[TPSS] Zr₂N (P4₂/mnm), neutral point defect V_Zr, Zr-rich case, periodic cell with 24 atoms (remark: doubtful: it includes the strain energy of another functional's geometry): formation energy = 4.1 eV
[PBE+D3(BJ)] TaSnSe₄ (P3̄m1), neutral point defect V_Sn, vs. pure elements, 24 atoms/cell: formation energy = 3.6 eV
[GGA-PBEsol] HfZr₃ (P6̄m2), neutral point defect V_Zr (next to 12 Zr), Zr-rich case, periodic cell with 36 atoms: formation energy = 2.1 eV
[DFT-LDA] TiNbO₄ (P4̄2₁m), neutral point defect Ti_Nb, vs. pure elements, 24 atoms/cell (remark: doubtful): formation energy = -1.5 eV
[SevenNet-l3i5 (machine-learned potential)] KBe₂BO₃F₂ (R32), neutral point defect Liᵢ, vs. pure elements, 36 atoms/cell: formation energy = -0.6 eV
[GGA-PBEsol] H₂CdO₂, neutral point defect V_O in a sheet, vs. pure elements, 35 atoms/cell: formation energy = 3.2 eV
[GGA-PBEsol] half-Heusler TaFeSb (F-43m), neutral Fe-on-Sb antisite, 24-atom cell, from the pure elements: formation energy = 3.4 eV
[PET-MAD-S 1.6 (machine-learned potential)] BiSbSe₃, neutral point defect V_Sb in a sheet, vs. pure elements, 35 atoms/cell: formation energy = 1.8 eV
[GGA-PBE] Ge₃Si (P1̄), neutral point defect V_Ge (site 6 of 6), Ge-rich case, periodic cell with 32 atoms: formation energy = 2.5 eV
[PET-MAD-S 1.6 (machine-learned potential)] cubic trivanadium silicide, neutral point defect v_Si, Si-rich case, periodic cell with 32 atoms: formation energy = 4.8 eV
[r²SCAN] SnGe₁₃Si₂ (P3m1), neutral point defect V_Ge (site 8 of 13), vs. pure elements, 64 atoms/cell (remark: doubtful: it includes the strain energy of another functional's geometry): formation energy = 1.8 eV
[LAK] Sc5Al3N8 (Cmm2), neutral Al vacancy (site 1 of 2), 32-atom cell, from the pure elements (remark: doubtful: it includes the strain energy of another functional's geometry): formation energy = 8.3 eV
[r²SCAN] alpha′-Ag₃In, neutral point defect Inᵢ, In-rich case, periodic cell with 32 atoms (remark: doubtful: it includes the strain energy of another functional's geometry): formation energy = 1.4 eV
[r2SCAN+rVV10] InGaAlSb₃ (P3m1), neutral point defect Al_Ga, vs. pure elements, 24 atoms/cell (remark: doubtful: it includes the strain energy of another functional's geometry): formation energy = -0.1 eV
[BLYP] In₃AsSb₂ (I4̄m2), neutral point defect V_In (next to 4 Sb), vs. pure elements, 30 atoms/cell (remark: doubtful: it includes the strain energy of another functional's geometry): formation energy = 1.0 eV
[GGA-PBE] SrCa₆Pb (P4/mmm), neutral point defect V_Pb, vs. pure elements, 32 atoms/cell (remark: doubtful: it includes the strain energy of another functional's geometry): formation energy = 2.6 eV